DFT results

r2SCAN run on Fe3MnO12Y4 (P2_1/c) finished: ΔE_f = -2.86 eV atom⁻¹
r2SCAN run on Nb3O6Sr (Immm) finished: magnetic moment = 0.06 μ_B/atom
r²SCAN+D4 run on Br2ClP (P-1) finished: calculated E_g (direct) = 3.71 eV
r²SCAN+rVV10 run on La2Se4Sn (I-42d) finished: ΔE_f = -1.78 eV atom⁻¹